DFT results

At the HSE06 level, tetragonal HfPt2Au in P4/mmm, no. 123 shows an energy of formation of -0.78 eV per atom. At the optB88-vdW level, α-Zn2V2O7 shows a calculated smallest direct gap of 2.557 eV. At the PET-OMat-S (machine-learned potential) level, tetragonal Ga4NSbPAs in I-4, no. 82 shows a longitudinal speed of sound in a polycrystal of 5.147 km/s, a transverse speed of sound in a polycrystal of 3.035 km/s and an elastic Debye temperature of 365.3 K. According to LDA, tetragonal SrScSn in P4/nmm, no. 129 has a density of states within about 0.2 eV of the Fermi level of 1.353 states/eV per atom. At the MACE-MPA-0 (machine-learned potential) level, rhombohedral HgAl4As4S in R3m, no. 160 shows a volume of 24.0 Å³ per atom. According to MS2, orthorhombic Ge6SSe3Te2 in Pmm2, no. 25 (remark: doubtful: it includes the strain energy of another functional's geometry) has an energy of formation of -0.12 eV per atom. At the MVS level, orthorhombic MnPt5 in Cmmm, no. 65 shows a density of states within about 0.2 eV of the Fermi level of 0.533 states/eV per atom, a spin polarisation near the Fermi level of 6.98 % and a largest spin moment on one atom of 4.124 μB. According to vdW-DF3-opt1, CdBiP in I212121 (remark: doubtful: it includes the strain energy of another functional's geometry) has an energy of formation of 0.07 eV per atom. According to HSE06, trigonal LaAuZnP2 in P3m1, no. 156 (using the LaAuZnAs2 cell parameters) (remark: doubtful) has a calculated smallest direct gap of 0.288 eV. At the HSE06 level, monoclinic YScInN3 in P2/m, no. 10 shows a lattice constant a of 5.764 Å, a lattice constant b of 3.329 Å, a lattice constant c of 7.999 Å, a density of 6.290 g/cm³, a mean distance to the nearest neighbour of 2.314 Å and a β of the conventional cell of 90.06 °. At the GFN1-xTB (tight binding) level, GaN in R3m (-1.6% biaxial strain in the (0001) plane) shows an energy relative to the unstrained cell of 4.591 meV/atom and a mean in-plane stress, positive in tension of -3.637 GPa. According to rMGGAC, tetragonal Ni2Al3 in I4/mmm, no. 139 has a calculated band gap of 0.00 eV. According to r2SCAN-L, monoclinic Ni2B in C2/m, no. 12 has a density of states within about 0.2 eV of the Fermi level of 0.467 states/eV per atom. At the r2SCAN+SOC level, tetragonal Mg2Pd3Zn in P4/mmm, no. 123 shows a density of states within about 0.2 eV of the Fermi level of 0.288 states/eV per atom. At the r2SCAN+SOC level, InGa2AlSb4 in I-4 (+3% uniaxial strain along [110]) shows a volume of 30.9 Å³ per atom. At the HSE06 level, Sm2ZnAl in P4/mmm (on the lattice of Sm2ZnIn) (remark: doubtful: a control may not isolate what it is meant to, or may not be quite as described) shows a density of states within about 0.2 eV of the Fermi level of 1.935 states/eV per atom, a spin polarisation near the Fermi level of 77.78 % and a largest spin moment on one atom of 5.473 μB.